Calculated properties

PBEsol ΔSCF on r²SCAN+rVV10 geometries predicts that an O atom (bonded to C and Si, and to Si of the surface) of intact adsorbed SiMe3(OEt) on dehydrated a-SiO$_2$ (strained, exposed Si sites, 1.4 free OH nm⁻²) (adsorbed at an areal density of 0.69/nm²) (remark: its lab check passed, but had no case like this; one small patch, and a learned potential made the glass; the surface is metastable, as it has a lower form) has an O 1s core-level binding energy (CLBE, from the surface's pre-adsorption vacuum level, aligned to one measured peak) of 539.61 eV and a ΔE$_B$(O 1s) relative to the substrate line of 1.43 eV.
HSE06 ΔSCF on r²SCAN+rVV10 geometries predicts that an O atom (bonded to Mo, and to Hf of the surface) of intact adsorbed MoO2Cl2 on amorphous HfO$_2$ bearing 6.7 OH groups per square nanometer (adsorbed at an areal density of 0.84/nm²) (remark: its lab check passed, but had no case like this; one small patch, and a learned potential made the glass) has an O 1s core-level binding energy (CLBE, from the surface's pre-adsorption vacuum level, aligned to one measured peak) of 535.61 eV and a ΔE$_B$(O 1s) relative to the substrate line of 1.26 eV.